Computed values

[DFT-PBEsol] rhombohedral C2Ge2Si in R3m: density of states within about 0.2 eV of the Fermi level = 0.252 states/eV per atom
[DFT (LDA)] tetragonal As3Ca2In3 in P4mm, +1% uniaxial deformation along [110], cell otherwise fixed: calculated band gap = 0.0 eV
[PBE+D3(BJ)] trigonal B2Ga2N3P in P3m1: formation energy = -0.1 eV/atom
[DFT-PBEsol] rhombohedral GdScTe2 in R-3m, +1.6% uniaxial deformation along [1-100], cell otherwise fixed: magnetic moment = 1.7 μB/atom
[optB86b-vdW] black As: density of states within about 0.2 eV of the Fermi level = 0.057 states/eV per atom
[DFT-PBE] orthorhombic As3B2Ga in Imm2, +0.5% (001) biaxial strain: lowest optical phonon at the zone centre (negative if imaginary) = 97.84 cm⁻¹
[DFT-PBE] α-Si3Ta5 in I4/mcm, -1% (110) biaxial strain: calculated band gap = 0.0 eV [lab value: unstrained Si3Ta5 (I4/mcm): band gap 0 eV (metallic, no gap)]
[DFT-PBE] rhombohedral BiFeO3 in R3m, at 2.5 gigapascals: density of states within about 0.2 eV of the Fermi level = 0.588 states/eV per atom, spin polarisation near the Fermi level = -64.68 %